C<sub>14</sub>H<sub>10</sub>Cl<sub>2</sub>Cu<sub>2</sub>N<sub>4</sub> (P2<sub>1</sub>/c) by r²SCAN+rVV10 → compression modulus 16 GPa
SrHgO2 (R-3m) by r²SCAN → K/μ 4.56, longitudinal elastic wave velocity (v<sub>l</sub>) 3.52 km/s, speed of sound (transverse waves) 1.45 km/s, average sound velocity 1.64 km/s, θ<sub>Debye</sub> 179 K, minimum lattice contribution to the thermal conductivity 0.48 W m⁻¹ K⁻¹
TlLa<sub>2</sub>CuS<sub>4</sub> (Cmcm) by r²SCAN+rVV10 → electric field gradient V<sub>zz</sub> at Cu -1.23 ×10²¹ V/m², EFG asymmetry (Cu) 0.39, absolute value of eQV_zz/h at the copper nucleus 6.54 MHz, highest-frequency Cu NQR line 3.35 MHz
strontium metavanadate (Pnma) by r²SCAN → electric field gradient V<sub>zz</sub> at Sr -4.19 ×10²¹ V/m², EFG asymmetry (Sr) 0.50, absolute value of eQV_zz/h at the strontium nucleus 30.9 MHz, highest-frequency Sr NQR line 5.05 MHz
BiSc6Se2S3 (C2/m) by r²SCAN → avg. Bader vol. (Bi) 35.3 Å3, avg. Bader vol. (Sc) 11.4 Å3, avg. Bader vol. (Se) 29.9 Å3, avg. Bader vol. (S) 25.6 Å3
Y<sub>6</sub>Ru<sub>5</sub>Au (Immm) by r²SCAN → avg. Im ε<sub>inter</sub> for λ from 800 to 2500 nm 28
CoPd (P4/mmm) by r²SCAN → absolute value of eQV_zz/h at the palladium nucleus 30.0 MHz, highest-frequency Pd NQR line 9.00 MHz
CaFe<sub>2</sub>Al (Pmma) by r²SCAN → colour parameter L* 78, a* coordinate in CIELAB color space 1, CIELAB b* 4, colour coordinate C* (CIELAB) 5
La<sub>2</sub>CoB<sub>10</sub> (Pbam) by r²SCAN → elastic tensor component C<sub>11</sub> 394 GPa, elastic tensor component C<sub>12</sub> 114 GPa, elastic tensor component C<sub>13</sub> 51.5 GPa, elastic tensor component C<sub>22</sub> 399 GPa, elastic tensor component C<sub>23</sub> 49.6 GPa, elastic tensor component C<sub>33</sub> 480 GPa
Hf<sub>2</sub>MoO<sub>6</sub> (P-1) by r²SCAN+U → magnetic Curie temperature 26 K, MFA critical temperature T<sub>c</sub> 187 K, Weiss temperature 187 K, energy width of the spin-wave spectrum 100 meV
Sr<sub>3</sub>MgPt<sub>8</sub> (R3m) by r²SCAN → electric field gradient V<sub>zz</sub> at Mg -0.20 ×10²¹ V/m², EFG asymmetry (Mg) 0.00, absolute value of eQV_zz/h at the magnesium nucleus 0.986 MHz, highest-frequency Mg NQR line 0.296 MHz
Sr<sub>2</sub>EuPaO<sub>6</sub> (C2/m) by r²SCAN → theoretical E<sub>gap</sub> 0.48 eV
FeAlF6 (P-31c) by r²SCAN+U shifted to the HSE06 gap → ordinary refractive index at 589 nm 1.51, n<sub>c</sub>(589 nm) 1.53
Na<sub>2</sub>Np<sub>2</sub>HfS<sub>6</sub> (C2/m) by r²SCAN shifted to the HSE06 gap → theoretical absorption onset energy minus bandgap 0.32 eV, optical absorption edge at 10 μm⁻¹ (direct transitions only) 1.69 eV, α at 589 nm (direct transitions only) 20 per μm, limiting efficiency of a 0.5-micrometre-thick solar cell based on the direct absorption spectrum 22.7 %
LiLaGe2 (Pnma) by r²SCAN → avg. Im ε<sub>inter</sub> for λ from 800 to 2500 nm 18
Rb<sub>3</sub>Zr<sub>2</sub>P<sub>5</sub>S<sub>18</sub> (Cc) by HSE → theoretical E<sub>g</sub>^dir 2.90 eV, theoretical E<sub>g</sub> (with SOC) 2.90 eV
HoYCu<sub>2</sub>O<sub>4</sub> (P-3m1) by r²SCAN shifted to the HSE06 gap → ordinary refractive index at 589 nm 2.20, n<sub>c</sub>(589 nm) 2.02
NaSeH (R3m) by r²SCAN → volume 19.3 Å^3/atom
TaMoS<sub>4</sub> (Pm) by HSE → theoretical E<sub>g</sub>^dir 0.74 eV
CeRu2P2 (I4/mmm) by r²SCAN → volume 16.1 Å^3/atom
KNdW2O8 (C2/m) by r²SCAN → electron effective mass m* 3.20 m_e
ordered IrGa<sub>0.5</sub>Al<sub>1.5</sub> (Pmc2<sub>1</sub>) by r²SCAN → Im ε<sub>inter</sub> at ħω = 0.5 eV 16, Im ε<sub>inter</sub> at ħω = 0.75 eV 11, Im ε<sub>inter</sub> at ħω = 1 eV 11, Im ε<sub>inter</sub> at ħω = 1.25 eV 11, Im ε<sub>inter</sub> at ħω = 1.5 eV 9.4, Im ε<sub>inter</sub> at ħω = 2 eV 11
Ta<sub>2</sub>Mn<sub>3</sub>Sn (P6<sub>3</sub>/mmc) by r²SCAN → density of states at the Fermi level with spin-orbit coupling 0.55 per eV per atom
La<sub>3</sub>RuAl<sub>3</sub>Sn<sub>2</sub> (P-62m) by r²SCAN → Im ε<sub>inter</sub> at ħω = 3 eV 20, Im ε<sub>inter</sub> at ħω = 5 eV 8.6
CaZn3F8 (Cm) by r²SCAN → electron density-of-states effective mass 0.52 m_e, effective density of states at the conduction band edge at room temperature 9.5e+18 per cm³, energy offset of the second conduction band from the first 2.79 eV, m<sub>h</sub>* 3.0 m_e, hole density-of-states effective mass 6.9 m_e, N<sub>V</sub> (300 K) 4.5e+20 per cm³
Zr4MnN2 (Cmcm) by r²SCAN → electric field gradient V<sub>zz</sub> at Mn 2.27 ×10²¹ V/m², EFG asymmetry (Mn) 0.20, absolute value of eQV_zz/h at the manganese nucleus 18.1 MHz, highest-frequency Mn NQR line 5.40 MHz, electric field gradient V<sub>zz</sub> at N 0.54 ×10²¹ V/m², EFG asymmetry (N) 0.78
Y<sub>6</sub>AlSi<sub>2</sub> (Immm) by r²SCAN → net magnetization 0.03 μ_B/atom
CaMnNb<sub>2</sub>N<sub>4</sub> (Cmcm) by r²SCAN → elastic tensor component C<sub>11</sub> 356 GPa, elastic tensor component C<sub>12</sub> 135 GPa, elastic tensor component C<sub>13</sub> 98.2 GPa, elastic tensor component C<sub>22</sub> 392 GPa, elastic tensor component C<sub>23</sub> 114 GPa, elastic tensor component C<sub>33</sub> 338 GPa
Sr<sub>2</sub>Pd<sub>5</sub>Si<sub>3</sub> (Ibam) by r²SCAN → width of the energy range where the principal components of Re ε differ in sign 0.00 eV, avg. Im ε<sub>inter</sub> for λ from 800 to 2500 nm 44
TiSn<sub>3</sub>O<sub>8</sub> (Immm) by r²SCAN → elastic tensor component C<sub>44</sub> 40.0 GPa, elastic tensor component C<sub>55</sub> 99.0 GPa, elastic tensor component C<sub>66</sub> 111 GPa
UIrB<sub>3</sub> (P6<sub>3</sub>/mmc) by r²SCAN → net magnetization 0.31 μ_B/atom
Y<sub>3</sub>Mg<sub>2</sub>Rh<sub>3</sub>Zn (Amm2) by r²SCAN → absorption cross section per unit volume of a small sphere in water from 400 to 700 nm 16 μm²/μm³, absorption cross section per unit volume of a small sphere in water from 700 to 1350 nm 4.7 μm²/μm³